{"formula": "tetragonal Ag3CuCl4", "sg": "I-42m", "case": "+3.6% (100) biaxial strain, out-of-plane dimension fixed", "xc": "DD-r2SCANH", "calculated band gap [eV]": 3.16}
{"formula": "cubic LiCu3TiTe4", "sg": "P-43m", "xc": "rSCAN", "remark": "doubtful: it includes the strain energy of another functional's geometry", "ΔHf [eV per atom]": -0.55}
{"formula": "Ag2PbBr4", "sg": "C2/m", "case": "+1.5% biaxial strain in the (010) plane, other dimensions held", "xc": "HSE06", "lowest ω_opt(Γ) (< 0 if imaginary) [cm-1]": 20.92}
{"formula": "rhombohedral Ge6SiC", "sg": "R3m", "case": "+1% strain applied along the [0001] axis", "xc": "r2SCAN", "density of states within about 0.2 eV of the Fermi energy [states/eV per atom]": 0.059, "energy difference ΔE with respect to the unstrained lattice [meV/atom]": 1.130, "tension-positive uniaxial stress [GPa]": 1.861}